With r²SCAN+rVV10, we obtain for orthorhombic CsLa2CuS4 [Cmcm] an electrons per atom (filled shells, Cs 5p) of 6.0, a band centre from the valence band top (filled shells, Cs 5p) of -8.03 eV, an electrons per atom (filled shells, La 5d) of 1.8, an electrons per atom (filled shells, La 4f) of 0.2, a band centre from the valence band top (filled shells, La 4f) of -1.73 eV and an electrons per atom (filled shells, Cu 3d) of 9.7.
With r²SCAN+rVV10 shifted to the HSE06 gap, we obtain for triclinic C10H10N2O8S2Zn [P-1] a refractive index at long wavelengths of 1.73, an electronic permittivity of 3.00, a refractive index at 589 nm of 1.77, a birefringence at long wavelengths of 0.311, a birefringence at 589 nm of 0.355 and a Abbe number of 24.
Calculations on tetragonal Eu2ClF3 [P-4m2] with r²SCAN shifted to the HSE06 gap yield a refractive index at long wavelengths of 1.70, an electronic permittivity of 2.88, a refractive index at 589 nm of 1.74, a birefringence at long wavelengths of 0.017, a birefringence at 589 nm of 0.019 and a Abbe number of 17.
Calculations on Zr3In7 [C2/m] with DFT (r2SCAN) yield an absorption of a small sphere in water (400 to 700 nm) of 12 μm²/μm³ and an absorption of a small sphere in water (700 to 1350 nm) of 4.3 μm²/μm³.
Calculations on monoclinic AgTi2S4 [C2/m] with DFT (r2SCAN) yield a mean Bader charge (Ag) of 0.55 e, a mean Bader charge (Ti) of 1.79 e and a mean Bader charge (S) of -1.03 e.
With r²SCAN+rVV10 shifted to the HSE06 gap, we obtain for LiAsO2 [P21/c] a refractive index at 589 nm (along b) of 1.82, a refractive index at 589 nm (nearly perpendicular to the ab plane) of 1.89 and a refractive index at 589 nm (at 7° from a) of 1.91.
With DFT (r2SCAN), we obtain for monoclinic Zr2Au3Al2 [C2/m] a mean interband ε2 from 800 to 2500 nm of 35.
With DFT (r2SCAN), we obtain for orthorhombic Pd8AgAl2 [Immm] a mean Bader basin volume (Pd) of 17.5 Å³, a mean Bader basin volume (Ag) of 14.9 Å³ and a mean Bader basin volume (Al) of 6.1 Å³.
With hybrid DFT (HSE06), we obtain for LiAg2F4 [Fddd] a sizes of the largest moments within atomic spheres (Ag) of 0.32 μB.
Calculations on triclinic Cu2CrCl6 [P-1] with r²SCAN+U+rVV10 yield a nearest neighbours (Cr–Cl) of 2.34 Å and a nearest neighbours (Cu–Cl) of 2.35 Å.
Calculations on monoclinic Ag2ZnAl [Cm] with DFT (r2SCAN) yield a states at the Fermi level per eV per atom of its element (Ag 4d) of 0.038, a states at the Fermi level per eV per atom of its element (Zn 3d) of 0.006 and a states at the Fermi level per eV per atom of its element (Al 3p) of 0.31.
With DFT (r2SCAN), we obtain for orthorhombic NaScZrO4 [Pmc2_1] a calculated least direct gap of 4.40 eV.
With DFT (r2SCAN), we obtain for cubic NaYPd6O8 [Pm-3] a states at the Fermi level of 0.14 per eV per atom.
Calculations on hexagonal Pt6Ge2Si [P-62m] with DFT (r2SCAN) yield an interband ε2 (3 eV) of 13 and an interband ε2 (5 eV) of 8.7.
With DFT (r2SCAN), we obtain for trigonal BaV2SiO8 [P-3] an elastic constant (C15) of 3.2 GPa.
With r²SCAN+rVV10, we obtain for rhombohedral K4Ce3InSe8 [R-3m] a formation energy of -1.75 eV/atom.
Calculations on orthorhombic Y2Al3 [Cmce] with DFT (r2SCAN) yield a volume of 22.8 Å³/atom.
With r²SCAN+U, we obtain for LiCuInF6 [P42nm] a volume of 11.8 Å³/atom.
Calculations on rhombohedral Na3Ag3ZnCl8 [R-3m] with DFT (r2SCAN) yield a distance to the next valence band of 0.00 eV.
With r²SCAN + SOC, we obtain for triclinic CoH4C6O3 [P-1] a valence spin splitting of 0.00 meV, a valence spin splitting coefficient α of 0.00 eV Å, a conduction spin splitting of 0.00 meV and a conduction spin splitting coefficient α of 0.00 eV Å.
Calculations on tetragonal La2MgCu4Ga3 [P-4m2] with DFT (r2SCAN) yield an absorption of a small sphere in water (400 to 700 nm) of 24 μm²/μm³ and an absorption of a small sphere in water (700 to 1350 nm) of 5.3 μm²/μm³.
Calculations on monoclinic Cu4Ag3Au2 [C2/m] with DFT (r2SCAN) yield a colour CIELAB (L*) of 87, a colour CIELAB (a*) of 3, a colour CIELAB (b*) of 12 and a colour CIELAB (C*) of 13.
With DFT (r2SCAN), we obtain for CuP2 [C2/c] a plasma frequency of 4.48 eV, a rms Fermi velocity of 5.87 ×10⁵ m/s, a resistivity times mean free path of 15.3 ×10⁻¹⁶ Ω m², a lowest plasma frequency of 2.91 eV, a highest plasma frequency of 5.54 eV and a resistivity times mean free path along best axis of 10.3 ×10⁻¹⁶ Ω m².
Calculations on orthorhombic Sc6Co2Si [Immm] with DFT (r2SCAN) yield a net magnetic moment of 0.00 μB/atom.
With r²SCAN+rVV10, we obtain for monoclinic Rb2NaBP2 [C2/m] a nearest neighbours (B–P) of 1.77 Å, a nearest neighbours (Na–P) of 2.90 Å and a nearest neighbours (Rb–B) of 3.22 Å.
With r²SCAN+rVV10, we obtain for monoclinic C10H10Cl2CuN2 [P2_1/c] a field gradient Vzz (N) of -5.57 ×10²¹ V/m², a field gradient's asymmetry (N) of 0.17, a quadrupole coupling size (N) of 2.75 MHz, a highest NQR line (N) of 2.18 MHz, a field gradient Vzz (Cu) of -9.68 ×10²¹ V/m² and a field gradient's asymmetry (Cu) of 0.10.
With DFT (r2SCAN), we obtain for monoclinic TiPd2Au3 [P2_1/m] a reflectance (450 nm) of 61 %, a reflectance (550 nm) of 64 %, a reflectance (633 nm) of 61 % and a reflectance (650 nm) of 60 %.
With DFT (r2SCAN), we obtain for CuZnRhF6 [P42nm] a shear modulus of 25.5 GPa, a Young's modulus of 71.1 GPa, a Poisson ratio of 0.39, a density of 5.31 g/cm³, a hydrostatic bulk modulus of 108 GPa and a universal anisotropy index of 2.4.
With r²SCAN shifted to the HSE06 gap, we obtain for orthorhombic RbCaPbF7 [Cmcm] a refractive index at 589 nm (along a) of 1.52, a refractive index at 589 nm (along b) of 1.51 and a refractive index at 589 nm (along c) of 1.49.
With DFT (r2SCAN), we obtain for tetragonal Rh4Zn3Ga [I4/mmm] a wavelength (dip in reflectance) of 600 nm and a reflectance (dip in reflectance) of 46 %.
With DFT (r2SCAN), we obtain for monoclinic AgMg(SO4)2 [P2_1/c] a mean Bader basin volume (Ag) of 16.2 Å³, a mean Bader basin volume (Mg) of 4.8 Å³, a mean Bader basin volume (S) of 3.5 Å³ and a mean Bader basin volume (O) of 15.0 Å³.
With hybrid DFT (HSE06), we obtain for La2MgRhO6 [P21/c] a hole mass in the heaviest direction of 18 m_e, a hole density of states mass of 4.6 m_e and an effective density of valence states at 300 K of 2.5e+20 per cm³.